gold at the Σ9 (114)[1-10] symmetric tilt grain boundary in bcc molybdenum, most stable site, one solute atom per 0.84 nm²
functional: r2SCAN
distance between the gold solute and its closest molybdenum neighbor: 2.78 Å
Bader charge on the Au solute atom: -0.85 e
Au solute Voronoi volume: 19.9 Å³